DFT results

Sr2LaAlO5 (Ima2); r²SCAN+U, at the excited state's structure; energy depth of the 5d state of trivalent cerium below the conduction-band edge: 0.71 eV